Calculated properties

compound, symmetry, system, theory, result
Ti2Sn, P63/mmc, -0.5% biaxial strain in the (0001) plane, PBEsol, energy difference ΔE with respect to the unstrained lattice 1.078 meV atom⁻¹; ⟨σ∥⟩ (tension positive) -1.645 GPa
Pt4CoFe3, C2/m, -0.5% uniaxial strain along [001], EAM (force field), energy difference ΔE with respect to the unstrained lattice 0.137 meV atom⁻¹; axial stress under uniaxial loading (tensile positive) -0.733 GPa
LuYSi2O7, C2, -1.5% biaxial strain in the (001) plane, MACE-MPA-0+D3(BJ) (machine-learned potential), energy difference ΔE with respect to the unstrained lattice 3.874 meV atom⁻¹; ⟨σ∥⟩ (tension positive) -3.248 GPa
Si4Ge3Sn, Pm, "+2% biaxial strain in the (001) plane, other dimensions held", PET-OMat-S (machine-learned potential), energy difference ΔE with respect to the unstrained lattice 9.172 meV atom⁻¹; ⟨σ∥⟩ (tension positive) 3.012 GPa
PdPtSi2, Pmc21, +3% biaxial strain in the (001) plane, PET-OMat-S (machine-learned potential), energy difference ΔE with respect to the unstrained lattice 16.37 meV atom⁻¹; ⟨σ∥⟩ (tension positive) 5.434 GPa
BPS4, I222, +3.6% biaxial strain in the (001) plane, rev-vdW-DF2, energy difference ΔE with respect to the unstrained lattice 14.18 meV atom⁻¹; ⟨σ∥⟩ (tension positive) 3.040 GPa
Nb4Ta2C3, P-3m1, +1.5% uniaxial strain along [1-100], SevenNet-l3i5 (machine-learned potential), energy difference ΔE with respect to the unstrained lattice 2.343 meV atom⁻¹; axial stress under uniaxial loading (tensile positive) 3.537 GPa
TiV2RuO6, R3, +0.5% biaxial strain in the (0001) plane, MACE-MPA-0 (machine-learned potential), energy difference ΔE with respect to the unstrained lattice 0.386 meV atom⁻¹; ⟨σ∥⟩ (tension positive) 1.166 GPa
NbKO2S, P4mm, "+4.5% biaxial strain in the (001) plane, other dimensions held", PBE, energy difference ΔE with respect to the unstrained lattice 49.71 meV atom⁻¹; ⟨σ∥⟩ (tension positive) 8.815 GPa
Ga4TeSeS2, P3m1, -2% uniaxial strain along [1-100], optB88-vdW, energy difference ΔE with respect to the unstrained lattice 2.377 meV atom⁻¹; axial stress under uniaxial loading (tensile positive) -1.586 GPa
beta-Si3N4, P63/m, +2% uniaxial strain along [1-100], PET-OMat-S (machine-learned potential), energy difference ΔE with respect to the unstrained lattice 4.142 meV atom⁻¹; axial stress under uniaxial loading (tensile positive) 6.379 GPa
Ga2InN3, Cm, -1% uniaxial strain along [010], GFN1-xTB (tight binding), energy difference ΔE with respect to the unstrained lattice 0.507 meV atom⁻¹; axial stress under uniaxial loading (tensile positive) -1.197 GPa
GaInPSb, P3m1, +2.4% biaxial strain in the (0001) plane, MACE-MPA-0+D3(BJ) (machine-learned potential), energy difference ΔE with respect to the unstrained lattice 11.31 meV atom⁻¹; ⟨σ∥⟩ (tension positive) 2.658 GPa
zinc-blende CdS, F-43m, +1.5% biaxial strain in the (110) plane, Stillinger-Weber (force field), energy difference ΔE with respect to the unstrained lattice 4.596 meV atom⁻¹; ⟨σ∥⟩ (tension positive) 1.945 GPa
Sb4SeTe5, P1, +0.5% biaxial strain in the (010) plane, LDA, energy difference ΔE with respect to the unstrained lattice 0.295 meV atom⁻¹; ⟨σ∥⟩ (tension positive) 0.310 GPa
VAgK2Se4, Fddd, -3% biaxial strain in the (001) plane, PBEsol, energy difference ΔE with respect to the unstrained lattice 9.274 meV atom⁻¹; ⟨σ∥⟩ (tension positive) -1.860 GPa
Ni4SiGe3, Pm, +3% biaxial strain in the (001) plane, MACE-MPA-0 (machine-learned potential), energy difference ΔE with respect to the unstrained lattice 13.29 meV atom⁻¹; ⟨σ∥⟩ (tension positive) 5.076 GPa
ZnSr2N2, I4/mmm, -1% biaxial strain in the (001) plane, PBE, energy difference ΔE with respect to the unstrained lattice 1.621 meV atom⁻¹; ⟨σ∥⟩ (tension positive) -1.421 GPa
InAgPt6, P4/mmm, -1% biaxial strain in the (110) plane, MACE-MPA-0 (machine-learned potential), energy difference ΔE with respect to the unstrained lattice 2.492 meV atom⁻¹; ⟨σ∥⟩ (tension positive) -2.438 GPa
Pb2SeTe, P4/mmm, -0.75% uniaxial strain along [110], PET-OMAD-S (machine-learned potential), energy difference ΔE with respect to the unstrained lattice 0.686 meV atom⁻¹; axial stress under uniaxial loading (tensile positive) -0.954 GPa
MgZnO2, P4/mmm, -2.4% uniaxial strain along [110], PBEsol, energy difference ΔE with respect to the unstrained lattice 4.015 meV atom⁻¹; axial stress under uniaxial loading (tensile positive) -5.382 GPa
face-centered cubic copper, -, +0.8% uniaxial strain along [111], EAM (force field), energy difference ΔE with respect to the unstrained lattice 0.452 meV atom⁻¹; axial stress under uniaxial loading (tensile positive) 1.532 GPa
calcium chromate, I41/amd, +1.5% biaxial strain in the (001) plane, revPBE, energy difference ΔE with respect to the unstrained lattice 1.818 meV atom⁻¹; ⟨σ∥⟩ (tension positive) 1.270 GPa
silver tetrafluoroaurate, I4/mcm, -2% biaxial strain in the (001) plane, vdW-DF-cx, energy difference ΔE with respect to the unstrained lattice 1.967 meV atom⁻¹; ⟨σ∥⟩ (tension positive) -1.048 GPa
SnZnCSe, I212121, -0.75% uniaxial strain along [010], PBEsol+U, energy difference ΔE with respect to the unstrained lattice 0.219 meV atom⁻¹; axial stress under uniaxial loading (tensile positive) -0.488 GPa
GaInO3 II, -, +1% uniaxial strain along [0001], PBE, energy difference ΔE with respect to the unstrained lattice 0.716 meV atom⁻¹; axial stress under uniaxial loading (tensile positive) 2.013 GPa
Nb2CO, R-3m, -1% uniaxial strain along [1-100], SevenNet-l3i5 (machine-learned potential), energy difference ΔE with respect to the unstrained lattice 0.589 meV atom⁻¹; axial stress under uniaxial loading (tensile positive) -1.895 GPa
NbTiHfN3, P3m1, -1.6% biaxial strain in the (0001) plane, PET-MAD-S 1.6 (machine-learned potential), energy difference ΔE with respect to the unstrained lattice 5.419 meV atom⁻¹; ⟨σ∥⟩ (tension positive) -5.123 GPa
zinc-blende InP, F-43m, "+1% biaxial strain in the (001) plane, other dimensions held", PBE, energy difference ΔE with respect to the unstrained lattice 2.109 meV atom⁻¹; ⟨σ∥⟩ (tension positive) 1.266 GPa
GeSi2, C2/m, "+3.6% uniaxial strain along [100], other dimensions held", optB86b-vdW, energy difference ΔE with respect to the unstrained lattice 13.89 meV atom⁻¹; axial stress under uniaxial loading (tensile positive) 5.678 GPa
SnMn3, P63/mmc, +1% biaxial strain in the (0001) plane, MACE-MPA-0 (machine-learned potential), energy difference ΔE with respect to the unstrained lattice 1.734 meV atom⁻¹; ⟨σ∥⟩ (tension positive) 1.535 GPa
Ga6P5As, P3m1, "+2% biaxial strain in the (0001) plane, other dimensions held", PBE+D3, energy difference ΔE with respect to the unstrained lattice 9.920 meV atom⁻¹; ⟨σ∥⟩ (tension positive) 3.633 GPa